{"formula": "hexagonal InAl11O17 (indium aluminum oxide)", "sg": "P63/mmc", "xc": "DFT-r2SCAN", "static dielectric constant κ": 14.5}
{"formula": "LiMgPtSb", "sg": "F-43m", "xc": "BLYP", "bulk modulus [GPa]": 74}
{"formula": "orthorhombic intermetallic WCo5PtAl", "sg": "Amm2", "xc": "MACE-MPA-0 (machine-learned potential)", "frequency of the lowest Γ-point optical mode (negative values denote imaginary frequencies) [cm-1]": 84.10}
{"formula": "monoclinic intermetallic Fe3Ni7", "sg": "C2/m", "case": "+4.5% biaxial strain in the (001) plane", "xc": "DFT-r2SCAN", "lattice parameter a [Å]": 13.34, "lattice parameter b [Å]": 3.693, "cell parameter along the c axis [Å]": 4.871, "mass density [g/cm³]": 8.311, "mean nearest-neighbor separation [Å]": 2.430, "shortest Fe nearest-neighbour distance [Å]": 2.426}
{"formula": "tetragonal Mn4N3 (manganese nitride)", "sg": "I4/mmm", "xc": "DFT-PBEsol", "net magnetic moment μ [μ_B/atom]": 1.23}
{"formula": "Mn3Fe3PtCo", "sg": "P4mm", "case": "+1.5% biaxial strain in the (001) plane", "xc": "DFT-PBEsol", "remark": "doubtful", "lattice parameter a [Å]": 3.587, "cell parameter along the c axis [Å]": 6.998, "mass density [g/cm³]": 10.81, "mean nearest-neighbor separation [Å]": 2.447, "shortest Fe nearest-neighbour distance [Å]": 2.442, "largest Fe–ligand distance in the first coordination shell [Å]": 2.590}
{"formula": "monoclinic Ba2GeO2S2", "sg": "P21/m", "xc": "MACE-MPA-0 (machine-learned potential)", "V/N [Å³/atom]": 23.5}
{"formula": "monoclinic C8H5NiS5", "sg": "P21", "case": "at 1.5 GPa", "xc": "r2SCAN+D3(BJ)", "maximum local spin moment [μB]": 0.451}
{"formula": "SnCd2S2Se", "sg": "I4mm", "case": "+0.75% biaxial strain in the (110) plane", "xc": "DFT-r2SCAN", "strain component in the direction normal to (110) [%]": -0.447}
{"formula": "B2 YPd", "xc": "rSCAN", "density of states N(E) averaged over approximately EF ± 0.2 eV [states/eV per atom]": 0.556, "average band velocity magnitude at EF [10⁵ m/s]": 7.854}
{"formula": "monoclinic KTlO (potassium thallium oxide)", "sg": "C2/m", "xc": "DFT-PBEsol", "calculated band gap [eV]": 1.08}
{"formula": "rhombohedral BiAsSe2Te", "sg": "R-3m", "xc": "DFT (LDA)", "calculated smallest direct gap [eV]": 0.552}
{"formula": "trigonal Nb2WSi3C6", "sg": "P3m1", "case": "+2% uniaxial strain along [1-100], other dimensions held", "xc": "DFT-r2SCAN", "mean nearest-neighbor separation [Å]": 1.961, "shortest Si nearest-neighbour distance [Å]": 1.913, "largest Si–ligand distance in the first coordination shell [Å]": 1.961}
{"formula": "monoclinic Sr4In2Ge2BiAs", "sg": "Pm", "xc": "DFT-PBEsol", "mass density [g/cm³]": 5.413, "mean nearest-neighbor separation [Å]": 2.937, "lattice parameter a [Å]": 7.056, "lattice parameter b [Å]": 4.603, "cell parameter along the c axis [Å]": 9.546, "conventional unit cell angle β [deg]": 93.01}
{"formula": "orthorhombic C2H6S2", "sg": "P212121", "case": "+3% shear strain between [100] and [010]", "xc": "r2SCAN+D3(BJ)-ATM", "directional harmonic mean hole mass ⟨1/mh*⟩⁻¹ [m₀]": 3.688}
{"formula": "rhombohedral Cs2Rb2KCuP2", "sg": "R-3m", "xc": "DFT-PBEsol", "electron band mass [m₀]": 0.23}